Relaxed structures from a DFT study of Co(CH3N(CH3)CH2CHN(CH3)CH3)Cl2 adsorbed on Co/Si-terminated CoSi2(110)

They can include metastable forms and reference structures, such as a clean host or a free molecule. Learned potentials proposed many of the starting structures, and made any amorphous part.

A slab (C6Cl2Co41H15N2Si80), relaxed in rev-vdW-DF2 with the first 72 atoms held:
146
Lattice="13.1029 0 0 -4.3676 12.3535 0 0 0 27.5" pbc="T T F"
Co 0 0 6
Co 6.551 0 6
Si 2.184 0.772 6
Si 8.735 0.772 6
Si 0 2.316 6
Si 6.551 2.316 6
Co 2.184 3.088 6
Co 8.735 3.088 6
Si 4.368 3.861 6
Si 10.919 3.861 6
Si 2.184 5.405 6
Si 8.735 5.405 6
Co -2.184 6.177 6
Co 4.368 6.177 6
Si 0 6.949 6
Si 6.551 6.949 6
Si -2.184 8.493 6
Si 4.368 8.493 6
Co 0 9.265 6
Co 6.552 9.265 6
Si 2.184 10.037 6
Si 8.735 10.037 6
Si 0 11.581 6
Si 6.551 11.581 6
Co 3.276 0 7.891
Co 9.827 0 7.891
Si 5.46 0.772 7.891
Si 12.011 0.772 7.891
Si 3.276 2.316 7.891
Si 9.827 2.316 7.891
Co -1.092 3.088 7.891
Co 5.459 3.088 7.891
Si 1.092 3.861 7.891
Si 7.643 3.861 7.891
Si -1.092 5.405 7.891
Si 5.46 5.405 7.891
Co 1.092 6.177 7.891
Co 7.643 6.177 7.891
Si 3.276 6.949 7.891
Si 9.827 6.949 7.891
Si 1.092 8.493 7.891
Si 7.643 8.493 7.891
Co -3.276 9.265 7.891
Co 3.276 9.265 7.891
Si -1.092 10.037 7.891
Si 5.46 10.037 7.891
Si -3.276 11.581 7.891
Si 3.276 11.581 7.891
Co 0 0 9.783
Co 6.551 0 9.783
Si 2.184 0.772 9.783
Si 8.735 0.772 9.783
Si 0 2.316 9.783
Si 6.551 2.316 9.783
Co 2.184 3.088 9.783
Co 8.735 3.088 9.783
Si 4.368 3.861 9.783
Si 10.919 3.861 9.783
Si 2.184 5.405 9.783
Si 8.735 5.405 9.783
Co -2.184 6.177 9.783
Co 4.368 6.177 9.783
Si 0 6.949 9.783
Si 6.551 6.949 9.783
Si -2.184 8.493 9.783
Si 4.368 8.493 9.783
Co 0 9.265 9.783
Co 6.552 9.265 9.783
Si 2.184 10.037 9.783
Si 8.735 10.037 9.783
Si 0 11.581 9.783
Si 6.551 11.581 9.783
Co 3.311 0.012 11.619
Co 5.429 3.09 11.61
Co 11.979 3.075 11.631
Si 5.466 5.373 11.63
Si 9.833 6.987 11.65
Co 9.818 9.286 11.621
Co 5.493 12.323 11.603
Si 12.046 0.749 11.705
Si 5.496 0.785 11.704
Si 3.256 2.324 11.69
Si 9.808 2.268 11.677
Si 1.064 3.841 11.694
Si 7.624 3.799 11.695
Si -1.112 5.374 11.665
Si 3.251 6.927 11.677
Si 1.086 8.522 11.701
Si 7.641 8.528 11.736
Co 3.285 9.288 11.665
Si 5.534 10.031 11.735
Si -1.107 10.051 11.662
Si -3.254 11.609 11.694
Si 3.296 11.625 11.699
Co 7.675 6.149 11.792
Co 1.059 6.185 11.783
Co 10.84 6.117 13.447
Si 4.327 8.552 13.446
Si 2.252 0.744 13.546
Si -0.033 2.315 13.522
Co 8.62 2.821 13.539
Co 2.157 3.054 13.536
Si 2.264 5.376 13.547
Co 4.458 6.16 13.477
Si 6.567 6.975 13.49
Co -0.016 9.377 13.5
Si 2.145 10.179 13.537
Co 0.065 0.006 13.58
Co 6.678 0.16 13.594
Si 6.358 2.442 13.592
Si 10.828 3.754 13.553
Si 4.331 3.869 13.561
Si 8.751 5.15 13.603
Si -0.149 7.038 13.553
Si -2.193 8.472 13.58
Si 8.82 10.053 13.555
Si 6.615 11.62 13.55
Si 0.066 11.698 13.564
Si 8.952 0.546 13.669
Co 6.596 9.288 13.728
H 2.337 7.482 14.86
C 2.044 6.469 15.189
Co 5.295 7.713 15.152
H 0.281 4.495 15.402
N 0.57 6.595 15.476
Cl 8.239 5.593 15.683
C -0.014 5.349 16.027
H -1.109 5.433 16.027
H 0.635 8.658 15.966
Cl 6.541 9.307 16.078
H 3.403 5.071 16.154
C 2.949 6.053 16.359
C 0.236 7.721 16.384
H -0.857 7.804 16.458
N 4.087 6.994 16.646
H 2.906 8.763 16.662
H 5.447 5.415 17.033
H 0.341 5.19 17.059
H 2.37 5.949 17.298
C 3.561 8.199 17.339
H 0.657 7.537 17.385
C 5.027 6.285 17.555
H 4.395 8.847 17.627
H 5.841 6.964 17.836
H 2.994 7.899 18.24
H 4.498 5.949 18.467

A slab (C6Cl2Co41H15N2Si80), relaxed in rev-vdW-DF2 with the first 72 atoms held:
146
Lattice="13.1029 0 0 -4.3676 12.3535 0 0 0 27.5" pbc="T T F"
Co 0 0 6
Co 6.551 0 6
Si 2.184 0.772 6
Si 8.735 0.772 6
Si 0 2.316 6
Si 6.551 2.316 6
Co 2.184 3.088 6
Co 8.735 3.088 6
Si 4.368 3.861 6
Si 10.919 3.861 6
Si 2.184 5.405 6
Si 8.735 5.405 6
Co -2.184 6.177 6
Co 4.368 6.177 6
Si 0 6.949 6
Si 6.551 6.949 6
Si -2.184 8.493 6
Si 4.368 8.493 6
Co 0 9.265 6
Co 6.552 9.265 6
Si 2.184 10.037 6
Si 8.735 10.037 6
Si 0 11.581 6
Si 6.551 11.581 6
Co 3.276 0 7.891
Co 9.827 0 7.891
Si 5.46 0.772 7.891
Si 12.011 0.772 7.891
Si 3.276 2.316 7.891
Si 9.827 2.316 7.891
Co -1.092 3.088 7.891
Co 5.459 3.088 7.891
Si 1.092 3.861 7.891
Si 7.643 3.861 7.891
Si -1.092 5.405 7.891
Si 5.46 5.405 7.891
Co 1.092 6.177 7.891
Co 7.643 6.177 7.891
Si 3.276 6.949 7.891
Si 9.827 6.949 7.891
Si 1.092 8.493 7.891
Si 7.643 8.493 7.891
Co -3.276 9.265 7.891
Co 3.276 9.265 7.891
Si -1.092 10.037 7.891
Si 5.46 10.037 7.891
Si -3.276 11.581 7.891
Si 3.276 11.581 7.891
Co 0 0 9.783
Co 6.551 0 9.783
Si 2.184 0.772 9.783
Si 8.735 0.772 9.783
Si 0 2.316 9.783
Si 6.551 2.316 9.783
Co 2.184 3.088 9.783
Co 8.735 3.088 9.783
Si 4.368 3.861 9.783
Si 10.919 3.861 9.783
Si 2.184 5.405 9.783
Si 8.735 5.405 9.783
Co -2.184 6.177 9.783
Co 4.368 6.177 9.783
Si 0 6.949 9.783
Si 6.551 6.949 9.783
Si -2.184 8.493 9.783
Si 4.368 8.493 9.783
Co 0 9.265 9.783
Co 6.552 9.265 9.783
Si 2.184 10.037 9.783
Si 8.735 10.037 9.783
Si 0 11.581 9.783
Si 6.551 11.581 9.783
Co 5.482 3.045 11.603
Co 1.045 6.224 11.613
Co 7.604 6.198 11.615
Co 9.795 9.256 11.601
Co -1.084 12.319 11.63
Co 9.835 0.006 11.736
Si 5.489 0.738 11.698
Si 12.06 0.796 11.674
Si 3.294 2.306 11.675
Si 9.873 2.372 11.653
Co -1.044 3.104 11.664
Si 1.136 3.903 11.688
Si 7.651 3.872 11.683
Si 5.453 5.349 11.663
Si -1.13 5.427 11.699
Si 3.238 6.877 11.668
Si 9.798 6.931 11.68
Si 5.462 10.012 11.687
Si -3.274 11.573 11.682
Si 3.263 11.578 11.682
Si 1.021 8.528 11.802
Si 7.577 8.511 11.754
Co 3.285 9.249 11.778
Si -1.098 9.991 11.786
Si 6.719 11.555 13.427
Co 0.076 0.029 13.546
Si 8.714 0.92 13.464
Si 0.131 2.339 13.516
Co 8.772 3.15 13.526
Si 10.934 3.89 13.517
Co 4.226 5.836 13.519
Si -0.039 6.888 13.548
Si 4.343 8.068 13.546
Si -2.353 8.5 13.534
Si -0.014 11.646 13.534
Si 2.266 0.85 13.564
Si 6.592 2.317 13.558
Co 2.328 3.219 13.557
Si 1.964 5.497 13.62
Si 8.653 5.469 13.562
Co 10.865 6.194 13.565
Si 6.492 6.779 13.581
Co 6.44 9.267 13.633
Si 2.058 9.976 13.613
Si 8.767 10.017 13.583
Co 2.175 12.314 13.565
Si 4.593 3.594 13.673
Co -0.129 9.242 13.95
Co 3.915 9.673 14.855
Cl 3.789 12.146 15.407
H 1.693 7.458 15.767
C 0.751 9.412 15.759
N -0.659 9.254 15.944
Cl 6.078 9.71 15.861
H 1.05 10.439 16.003
H -0.977 11.347 16.053
H 3.805 6.881 16.186
H -0.651 7.139 16.196
H -2.445 10.35 16.209
H -2.23 7.931 16.389
C 1.665 8.375 16.375
N 3.068 8.842 16.537
C -1.383 10.424 16.483
C -1.155 8.027 16.593
C 3.839 7.642 16.977
H 4.88 7.921 17.163
H 1.299 8.093 17.385
H 2.526 10.718 17.412
C 3.133 9.835 17.645
H -1.28 10.442 17.583
H -0.997 8.099 17.683
H 4.174 10.148 17.784
H 3.386 7.236 17.9
H 2.755 9.373 18.576

A slab (C6Cl2Co41H15N2Si80), relaxed in rev-vdW-DF2 with the first 72 atoms held:
146
Lattice="13.1029 0 0 -4.3676 12.3535 0 0 0 27.5" pbc="T T F"
Co 0 0 6
Co 6.551 0 6
Si 2.184 0.772 6
Si 8.735 0.772 6
Si 0 2.316 6
Si 6.551 2.316 6
Co 2.184 3.088 6
Co 8.735 3.088 6
Si 4.368 3.861 6
Si 10.919 3.861 6
Si 2.184 5.405 6
Si 8.735 5.405 6
Co -2.184 6.177 6
Co 4.368 6.177 6
Si 0 6.949 6
Si 6.551 6.949 6
Si -2.184 8.493 6
Si 4.368 8.493 6
Co 0 9.265 6
Co 6.552 9.265 6
Si 2.184 10.037 6
Si 8.735 10.037 6
Si 0 11.581 6
Si 6.551 11.581 6
Co 3.276 0 7.891
Co 9.827 0 7.891
Si 5.46 0.772 7.891
Si 12.011 0.772 7.891
Si 3.276 2.316 7.891
Si 9.827 2.316 7.891
Co -1.092 3.088 7.891
Co 5.459 3.088 7.891
Si 1.092 3.861 7.891
Si 7.643 3.861 7.891
Si -1.092 5.405 7.891
Si 5.46 5.405 7.891
Co 1.092 6.177 7.891
Co 7.643 6.177 7.891
Si 3.276 6.949 7.891
Si 9.827 6.949 7.891
Si 1.092 8.493 7.891
Si 7.643 8.493 7.891
Co -3.276 9.265 7.891
Co 3.276 9.265 7.891
Si -1.092 10.037 7.891
Si 5.46 10.037 7.891
Si -3.276 11.581 7.891
Si 3.276 11.581 7.891
Co 0 0 9.783
Co 6.551 0 9.783
Si 2.184 0.772 9.783
Si 8.735 0.772 9.783
Si 0 2.316 9.783
Si 6.551 2.316 9.783
Co 2.184 3.088 9.783
Co 8.735 3.088 9.783
Si 4.368 3.861 9.783
Si 10.919 3.861 9.783
Si 2.184 5.405 9.783
Si 8.735 5.405 9.783
Co -2.184 6.177 9.783
Co 4.368 6.177 9.783
Si 0 6.949 9.783
Si 6.551 6.949 9.783
Si -2.184 8.493 9.783
Si 4.368 8.493 9.783
Co 0 9.265 9.783
Co 6.552 9.265 9.783
Si 2.184 10.037 9.783
Si 8.735 10.037 9.783
Si 0 11.581 9.783
Si 6.551 11.581 9.783
Co 3.271 0.005 11.629
Co 5.448 3.084 11.622
Co 1.075 6.188 11.623
Co -3.264 9.249 11.611
Co 3.288 9.268 11.613
Co 5.457 12.339 11.629
Si 12.019 0.748 11.702
Si 5.467 0.753 11.698
Si 3.27 2.313 11.678
Si 9.8 2.289 11.675
Si 7.626 3.823 11.66
Si 1.11 3.87 11.707
Si -1.108 5.44 11.729
Si 5.447 5.414 11.707
Co 7.643 6.192 11.726
Si 3.269 6.937 11.683
Si 9.888 6.948 11.725
Si 1.096 8.52 11.688
Si 7.634 8.509 11.73
Si -1.071 10.034 11.691
Si 5.485 10.023 11.708
Si -3.273 11.563 11.672
Si 3.26 11.583 11.703
Co -1.094 3.095 11.791
Si 8.706 5.366 13.422
Si 8.742 0.747 13.53
Si 6.519 2.291 13.494
Co 2.244 3.082 13.53
Si 10.848 3.823 13.523
Si 4.41 3.869 13.539
Si 0.068 7.003 13.525
Si 4.353 8.505 13.481
Si -2.161 8.569 13.542
Si -0.035 11.613 13.535
Si 6.55 11.597 13.527
Co 8.766 12.263 13.526
Si 2.205 0.75 13.573
Si 0.094 2.226 13.575
Co 8.695 3.042 13.563
Si 2.15 5.408 13.553
Co 4.336 6.19 13.551
Co 0.039 9.304 13.568
Co 6.543 9.266 13.6
Si 8.802 9.946 13.58
Si 2.24 10.003 13.552
Co 2.173 12.326 13.585
Co -2.132 6.219 13.694
Si 6.543 6.911 13.756
Co 9.714 4.754 15.192
H 6.665 4.441 15.429
H 6.352 9.277 15.513
Cl -0.558 2.642 15.634
C 7.072 6.573 15.794
H 8.113 6.933 15.801
H 4.373 6.973 15.837
Cl -2.04 6.305 16.009
H 7.8 2.584 16.138
C 7.016 5.101 16.235
C 6.634 8.826 16.534
N 6.303 7.438 16.639
H 7.716 8.982 16.65
N 8.335 4.56 16.695
C 4.895 7.122 16.816
C 8.166 3.121 17.022
H 6.305 4.992 17.075
H 9.136 2.7 17.319
H 4.396 7.944 17.344
H 6.078 9.422 17.27
H 4.76 6.199 17.398
H 8.856 6.332 17.758
H 7.444 3.002 17.852
C 8.742 5.258 17.941
H 9.704 4.858 18.283
H 7.976 5.099 18.721

A slab (C6Cl2Co41H15N2Si80), relaxed in rev-vdW-DF2 with the first 72 atoms held:
146
Lattice="13.1029 0 0 -4.3676 12.3535 0 0 0 27.5" pbc="T T F"
Co 0 0 6
Co 6.551 0 6
Si 2.184 0.772 6
Si 8.735 0.772 6
Si 0 2.316 6
Si 6.551 2.316 6
Co 2.184 3.088 6
Co 8.735 3.088 6
Si 4.368 3.861 6
Si 10.919 3.861 6
Si 2.184 5.405 6
Si 8.735 5.405 6
Co -2.184 6.177 6
Co 4.368 6.177 6
Si 0 6.949 6
Si 6.551 6.949 6
Si -2.184 8.493 6
Si 4.368 8.493 6
Co 0 9.265 6
Co 6.552 9.265 6
Si 2.184 10.037 6
Si 8.735 10.037 6
Si 0 11.581 6
Si 6.551 11.581 6
Co 3.276 0 7.891
Co 9.827 0 7.891
Si 5.46 0.772 7.891
Si 12.011 0.772 7.891
Si 3.276 2.316 7.891
Si 9.827 2.316 7.891
Co -1.092 3.088 7.891
Co 5.459 3.088 7.891
Si 1.092 3.861 7.891
Si 7.643 3.861 7.891
Si -1.092 5.405 7.891
Si 5.46 5.405 7.891
Co 1.092 6.177 7.891
Co 7.643 6.177 7.891
Si 3.276 6.949 7.891
Si 9.827 6.949 7.891
Si 1.092 8.493 7.891
Si 7.643 8.493 7.891
Co -3.276 9.265 7.891
Co 3.276 9.265 7.891
Si -1.092 10.037 7.891
Si 5.46 10.037 7.891
Si -3.276 11.581 7.891
Si 3.276 11.581 7.891
Co 0 0 9.783
Co 6.551 0 9.783
Si 2.184 0.772 9.783
Si 8.735 0.772 9.783
Si 0 2.316 9.783
Si 6.551 2.316 9.783
Co 2.184 3.088 9.783
Co 8.735 3.088 9.783
Si 4.368 3.861 9.783
Si 10.919 3.861 9.783
Si 2.184 5.405 9.783
Si 8.735 5.405 9.783
Co -2.184 6.177 9.783
Co 4.368 6.177 9.783
Si 0 6.949 9.783
Si 6.551 6.949 9.783
Si -2.184 8.493 9.783
Si 4.368 8.493 9.783
Co 0 9.265 9.783
Co 6.552 9.265 9.783
Si 2.184 10.037 9.783
Si 8.735 10.037 9.783
Si 0 11.581 9.783
Si 6.551 11.581 9.783
Co 9.805 0.049 11.636
Co 11.963 3.088 11.626
Co 1.115 6.153 11.645
Co 3.287 9.258 11.63
Co -1.085 12.343 11.602
Si 5.479 0.704 11.732
Si 12.021 0.774 11.7
Si 3.258 2.303 11.711
Co 5.459 3.048 11.65
Si 1.074 3.821 11.699
Si 7.649 3.84 11.712
Si -1.088 5.407 11.684
Si 5.424 5.371 11.706
Co 7.629 6.174 11.741
Si 3.304 6.927 11.719
Si 9.857 6.969 11.671
Si 1.101 8.483 11.685
Si 7.663 8.547 11.655
Co -3.266 9.284 11.661
Si -1.067 10.024 11.687
Si 5.455 10.075 11.675
Si -3.276 11.614 11.701
Si 3.24 11.585 11.741
Si 9.764 2.373 11.771
Si 8.869 5.409 13.436
Si 6.487 7.117 13.429
Si 8.752 0.747 13.524
Si 6.527 2.232 13.462
Si 2.194 5.322 13.529
Si 0.053 6.942 13.526
Si -2.148 8.488 13.508
Co 6.547 9.349 13.522
Si 8.716 10.099 13.518
Si -0.061 11.566 13.5
Co 0.042 0.071 13.583
Si 2.289 0.682 13.594
Si -0.122 2.386 13.59
Co 2.116 2.994 13.571
Si 10.964 3.849 13.588
Co 4.344 6.119 13.587
Co -2.144 6.188 13.559
Si 4.354 8.51 13.587
Co 0.037 9.256 13.559
Si 2.247 9.958 13.559
Si 6.559 11.665 13.564
Si 4.369 3.722 13.667
Co 2.169 12.29 13.725
Co 8.651 3.147 13.774
Co 6.087 3.357 15.288
Cl 6.063 5.901 15.328
H 4.563 1.364 15.583
N 6.305 0.273 15.844
C 5.567 1.57 15.988
H 8.262 1.068 16.145
Cl 8.327 3.514 16.051
H 0.107 11.56 16.142
H 3.75 11.639 16.267
H 3.212 2.988 16.362
H 1.592 10.593 16.354
C 7.638 0.244 16.503
C 1.132 11.574 16.532
H 3.385 4.72 16.733
N 5.099 3.557 17.149
C 3.634 3.707 17.077
C 5.484 2.142 17.398
H 7.536 0.326 17.6
H 1.107 11.767 17.619
H 6.471 2.146 17.879
H 5.314 5.484 17.981
H 4.763 1.648 18.085
H 3.183 3.535 18.073
H 6.736 4.419 18.168
C 5.64 4.457 18.182
H 5.271 4.153 19.18
